DFT results

r2SCAN predicts that trigonal In3LaK2B4SbN4 [P3m1] has a volume of 24.2 Å^3/atom.